DFT results

## nitrided SiO$_2$/Si(001), Si atom (bonded to 1 H at 1.49 Å and 3 Si at 2.33 to 2.36 Å; 0.6 Å into the Si from the interface) in a stack
HSE06 results
remark: one small model of the interface
intrinsic-atomic-orbital (IAO) charge of Si (ground state): 0.00 e